Calculated properties

Si substituting for Al at the coincidence interface of Al-terminated θ-CuAl2(001) with N-terminated WC-type TaN(0001), most stable site, one solute atom per 1.08 nm², matched at 3:15 surface cells, rotated by 15°, TaN strained by 0.1% and -3.7% by r2SCAN (remark: an idealized interface, with no sites tried inside the TaN) → nearest Cu neighbor distance of the Si solute 2.37 angstrom, nearest Al neighbor distance of the Si solute 2.40 angstrom, Bader charge of the silicon solute -0.97 e, silicon solute atomic volume from Voronoi analysis 13.4 Å³